Calculated properties

1. Pca2₁ ZrO2 with 12.5% Sc on cation sites, compensated by vacancies on 3.12% of O sites, (111) epitaxial film, biaxial strain of 0%, alloy modelled by one Zr28Sc4O62 SQS, spatially uniform switching by oxygen transit through the metal planes, via Pbcm: HSE06 on r²SCAN+rVV10 geometries (remark: not checked against measurements; the polar phase is strongly distorted) switching barrier 189.3 meV per formula unit
2. polar orthorhombic (Pca21) HfO2 with Sr on 3.12% of the cation sites and Ta on 6.25% of the cation sites, stress-free, one quasi-random Hf29Ta2SrO64 cell, lowest unconstrained path found for polarization reversal in 32 formula units: HSE06 on r²SCAN+rVV10 geometries (remark: not checked against measurements) switching barrier 67.7 meV per formula unit
3. Pca2₁ HfO2 with an uncompensated oxygen-vacancy concentration of 1.56% of the O sublattice, (001) film, in-plane strain 0% (biaxial), Hf32O63 cell, uniform P → −P via Pbcm, O ions crossing cation planes: HSE06 on r²SCAN+rVV10 geometries (remark: not checked against measurements) switching barrier 193.4 meV per formula unit
4. wurtzite GaN with Mg on 16.7% of the cation sites and Ti on 16.7% of the cation sites, (0001) film at 0% biaxial strain, one quasi-random Ga32Mg8Ti8N48 cell, lowest unconstrained path found for polarization reversal in 48 formula units: r²SCAN+rVV10 (remark: not checked against measurements) switching barrier 95.2 meV per formula unit
5. wurtzite GaN with Ca on 16.7% of the cation sites and Sn on 16.7% of the cation sites, stress-free, one quasi-random Ga32Ca8Sn8N48 cell, lowest unconstrained path found for polarization reversal in 48 formula units: GGA-PBEsol (remark: not checked against measurements) switching barrier 75.6 meV per formula unit
6. wurtzite ZnS with Ca on 16.7% of the cation sites, stress-free, one quasi-random Zn40Ca8S48 cell, lowest unconstrained path found for polarization reversal in 48 formula units: HSE06 on r²SCAN+rVV10 geometries (remark: not checked against measurements) switching barrier 56.5 meV per formula unit
7. wurtzite AlN co-doped with Li (12.5% of cation sites) and Si (25% of cation sites), no applied stress, one quasirandom Al30Si12Li6N48 supercell, lowest-energy route found for polarity inversion of 48 f.u., path unconstrained: r²SCAN+rVV10 (remark: not checked against measurements) switching barrier 87.5 meV per formula unit
8. Pca2₁ HfO2 with 6.25% Er on cation sites, compensated by vacancies on 1.56% of O sites, (001) film biaxially strained by 0%, one Hf30Er2O63 SQS, P reversal in 32 f.u., lowest path found, path unconstrained: GGA-PBEsol (remark: not checked against measurements; the path passes a structure below both polar states) switching barrier 31.0 meV per formula unit
9. wurtzite Al0.75Sc0.25N co-doped with Mg (4.17% of cation sites) and Si (4.17% of cation sites), zero stress, single Al32Sc12Si2Mg2N48 SQS, homogeneous polarization switching via the nonpolar h-BN-like phase: GGA-PBEsol (remark: not checked against measurements) switching barrier 90.2 meV per formula unit, energy of the reversed state relative to the start, with the dopants left in place 8.0 meV per formula unit, spontaneous polarization (half the charge switched along c) 115.0 μC/cm²
10. Pca2₁ Hf0.5Zr0.5O2 with 6.25% Sn on the cation sites, (001) film biaxially strained by +2%, one Hf15Zr15Sn2O64 SQS, P reversal in 32 f.u., lowest path found, path unconstrained: HSE06 on r²SCAN+rVV10 geometries (remark: not checked against measurements; the path passes a structure below both polar states; its saddle is one of uniform reversal) switching barrier 1.8 meV per formula unit
11. polar orthorhombic (Pca21) ZrO2 with Sr on 3.12% of the cation sites and Ta on 6.25% of the cation sites, stress-free, one quasi-random Zr29Ta2SrO64 cell, uniform polarization reversal through the tetragonal structure: HSE06 on r²SCAN+rVV10 geometries (remark: not checked against measurements) switching barrier 38.6 meV per formula unit
12. wurtzite AlN co-doped with Li (8.33% of cation sites) and Ta (8.33% of cation sites), zero stress, single Al40Li4Ta4N48 SQS, homogeneous polarization switching via the nonpolar h-BN-like phase: HSE06 on r²SCAN+rVV10 geometries (remark: not checked against measurements) switching barrier 77.4 meV per formula unit
13. Pca2₁ HfO2 with 6.25% Ti on the cation sites, (111) film, -2% biaxial strain, Hf30Ti2O64 SQS cell, homogeneous polarization switching via the tetragonal phase: LDA (remark: not checked against measurements; the band's highest image may be no saddle) switching barrier 66.2 meV per formula unit
14. polar orthorhombic (Pca21) HfO2 with Sc on 12.5% of the cation sites and compensating vacancies on 3.12% of the O sites, (001) film at +2% biaxial strain, one quasi-random Hf28Sc4O62 cell, uniform polarization reversal with oxygen crossing the cation planes, through Pbcm: GGA-PBEsol (remark: not checked against measurements; includes an atom's hop to another site) switching barrier 160.6 meV per formula unit, energy of the reversed state relative to the start, with the dopants left in place 12.0 meV per formula unit, spontaneous polarization (half the charge switched along c) 68.8 μC/cm²
15. wurtzite AlN co-doped with Mg (16.7% of cation sites) and Ti (16.7% of cation sites), (0001) film biaxially strained by -1%, one Al32Mg8Ti8N48 SQS, P reversal in 48 f.u., lowest path found, path unconstrained: r²SCAN (remark: not checked against measurements) switching barrier 71.8 meV per formula unit
16. polar Pca2₁ phase of Hf0.5Zr0.5O2 with 3.12 cat.% La and H on 1.56% of anion sites, zero pressure, single Zr16Hf15LaO63H SQS realization, uniform (no nucleation or domain walls) switching via Pbcm with through-plane O displacement past the cations: r²SCAN (remark: not checked against measurements) switching barrier 157.1 meV per formula unit, energy of the reversed state relative to the start, with the dopants left in place 1.0 meV per formula unit, spontaneous polarization (half the charge switched along c) 67.9 μC/cm²